Calculated properties

We ran r²SCAN on the calcium hafnium ruthenium boride CaHfRu6B4 [Pmmm, No. 47] and found that its ΔE_f is -0.41 eV per atom.
When the Au-Zn compound Au3Zn5 [Cmmm, No. 65] is calculated with r²SCAN, the ΔE_f is -0.17 eV per atom.
We ran r²SCAN+rVV10 on C14H13NOS [P21] and found that its ΔE_f is -0.02 eV per atom.
When C7H7ClCuN [P21/c] is calculated with r²SCAN+rVV10, the ΔE_f is -0.09 eV per atom.